wurtzite AlN (space group P63mc), N-site C neighboring Al-site Ti, charge -1, spin 1/2, about Cs symmetry, nucleus: Al with 4 N at 1.85 to 1.90 Å, 3.14 Å from the atom with the most spin, mean of 2 alike by r2SCAN on HSE06 geometries (remark: the isotropic part lacks core polarization) -> isotropic ²⁷Al HFCC 9.75 MHz, b(²⁷Al) = (A∥ − A_iso)/2 0.78 MHz